Computed values

crystal	system	functional	remark	result
organosilicate glass (SiCOH) with one methyl group to each Si (modelled as Si22C22O33H66)	reaction Si-O + H2S → Si-SH + H-O of one molecule with one Si-O bond, at one 1.62 Å bond picked as typical, with the attacked Si bonded to 3 O and 1 C, and the leaving O to 2 Si at an angle of 148° to the bond, at the transition state	r2SCAN+rVV10	the glass is a bond-switching model	separation between the Si under attack and the departing O 1.90 angstrom; Si–S distance (attacked atom to the molecule's S) 2.43 angstrom; S–H distance (S from the molecule, H the transferred atom) 2.45 angstrom; distance between the leaving-group oxygen and the transferring hydrogen 0.99 angstrom
vitreous Si2N2O	reaction Si-O + H2S → Si-SH + H-O of one molecule with one Si-O bond, unreacted molecule next to one representative bond, d(Si–O) = 1.64 Å, ∠Si–O–Si = 114°, attacked Si bound to 1 O + 3 N, leaving O to 2 Si	r2SCAN+rVV10	a learned potential made the glass; other bonds change too	separation between the Si under attack and the departing O 1.65 angstrom; Si–S distance (attacked atom to the molecule's S) 3.40 angstrom; S–H distance (S from the molecule, H the transferred atom) 1.34 angstrom; distance between the leaving-group oxygen and the transferring hydrogen 2.30 angstrom
organosilicate glass (SiCOH) with one methyl group to three Si (modelled as Si30C10O55H30)	reaction Si-O + CH3OH → Si-OCH3 + H-O of one molecule with one Si-O bond, at one 1.64 Å bond picked as typical, with the attacked Si bonded to 3 O and 1 C, and the leaving O to 2 Si at an angle of 132° to the bond, in the product	r2SCAN+rVV10	the glass is a bond-switching model	separation between the Si under attack and the departing O 3.31 angstrom; Si–O distance (attacked atom to the molecule's O) 1.64 angstrom; O–H distance (O from the molecule, H the transferred atom) 1.70 angstrom; distance between the leaving-group oxygen and the transferring hydrogen 0.98 angstrom
vitreous Zn2SiO4	reaction Si-O + HCl → Si-Cl + H-O of one molecule with one Si-O bond, single Si–O bond (1.61 Å) selected for a low-lying transition state, with the Si under attack coordinated by 4 O and the leaving O coordinated by 1 Si + 2 Zn, angles to the bond 100° and 163°, product state	r2SCAN+rVV10	a learned potential made the glass; other bonds change too; the molecule splits at another bond first	separation between the Si under attack and the departing O 2.73 angstrom; Si–Cl distance (attacked atom to the molecule's Cl) 2.20 angstrom; Cl–H distance (Cl from the molecule, H the transferred atom) 3.48 angstrom; distance between the leaving-group oxygen and the transferring hydrogen 0.98 angstrom